DFT results

Crystal, System, Theory, Result
first transition state in the aqueous cleavage of the Ge-O bond of Ge(GeH3)3-OH (a cluster model of germanium) by H2O2 (keeping its O-O bond), "3 further explicit waters, etchant at 1 mol/L, associative path; at this point: Ge-O forms and 2 H transfers", B3LYP-D4/C-PCM, Ge–O(leaving group) distance 2.018 Å; magnitude of the imaginary vibrational frequency 148 cm⁻¹; d(Ge–O) of the forming bond 2.173 Å; forming bond–leaving group bond angle 170 °
first intermediate in the cleavage of the Ge–O bond of the GeO2 cluster model GeCl(OH)2-OGeH3 by H3PO4 in aqueous solution, "3 further explicit waters, etchant at 1 mol/L, associative path; at this point: adduct", B3LYP-D4/C-PCM, Ge–O(leaving group) distance 1.788 Å
second transition state in the aqueous cleavage of the Ge-O bond of Ge(GeH3)3-OH (a cluster model of germanium) by H2O2 (keeping its O-O bond), "3 further explicit waters, etchant at 1 mol/L, associative path; at this point: Ge-O breaks and 2 H transfers", B3LYP-D4/C-PCM, Ge–O(leaving group) distance 2.048 Å; magnitude of the imaginary vibrational frequency 172 cm⁻¹
"intermediate 2 of the aqueous Ge(OH)F2-OGe(OH)3 + H3PO4 reaction (Ge-O bond breaking, cluster model of GeO2)", "3 further explicit waters, etchant at 1 mol/L, associative path; at this point: adduct", B3LYP-D4/C-PCM, Ge–O(leaving group) distance 1.845 Å
first intermediate in the aqueous cleavage of the Ge-O bond of GeCl3-OGeH3 (a cluster model of GeO2) by H2O2 (keeping its O-O bond), "3 further explicit waters, etchant at 1 mol/L, associative path; at this point: adduct", B3LYP-D4/C-PCM, Ge–O(leaving group) distance 1.780 Å
GeF3-OGe(OH)3 (solvent: water), "pre-attack state, target bond denoted by the dash", B3LYP-D4/C-PCM, Ge–O(leaving group) distance 1.719 Å
"first intermediate (INT1) of the GeCl2(OH)-OGeH3 + HF2⁻ reaction in water (Ge–O bond cleavage, cluster model of GeO2)", "3 further explicit waters, etchant at 1 mol/L, associative path; at this point: adduct", B3LYP-D4/C-PCM, Ge–O(leaving group) distance 1.781 Å; new Ge–F bond length 1.854 Å; entering group–reaction centre–leaving group bond angle 90 °
gaseous GeOI⁻, "singlet, anion of: iodooxogermanium", ωB97X-D3(BJ), distance between the germanium and oxygen atoms 1.653 Å; distance between the germanium and iodine atoms 2.836 Å; I–Ge–O angle 107 °
first transition state in the aqueous cleavage of the Ge-O bond of GeCl3-OGeH3 (a cluster model of GeO2) by H2O2 (keeping its O-O bond), "3 further explicit waters, etchant at 1 mol/L, associative path; at this point: Ge-O forms", B3LYP-D4/C-PCM, Ge–O(leaving group) distance 1.754 Å; magnitude of the imaginary vibrational frequency 83 cm⁻¹; d(Ge–O) of the forming bond 2.494 Å; forming bond–leaving group bond angle 77 °
gaseous Ge(O)Me⁺, "singlet, cation of: methyloxogermanium", ωB97X-D3(BJ), distance between the germanium and oxygen atoms 1.583 Å; distance between the germanium and carbon atoms 1.904 Å; C–Ge–O angle 180 °
"intermediate 2 of the aqueous Ge(OH)3-OGeH3 + H3PO4 reaction (Ge-O bond breaking, cluster model of GeO2)", "3 further explicit waters, etchant at 1 mol/L, associative path; at this point: adduct", B3LYP-D4/C-PCM, Ge–O(leaving group) distance 2.032 Å
third intermediate in the aqueous cleavage of the Ge-O bond of GeF3-OSiH3 (a cluster model of SiGe's oxide) by HF with H3O⁺, "3 further explicit waters, etchant at 1 mol/L, its parts already together, associative path; at this point: adduct", B3LYP-D4/C-PCM, Ge–O(leaving group) distance 1.978 Å